Calculated properties

Q: What does r²SCAN give for tetragonal In2GeTe (space group #122) ((001) plane strained biaxially by +1.6%, remaining dimensions unchanged) (remark: without LO-TO splitting)?
A: The top optical phonon is 232 cm⁻¹.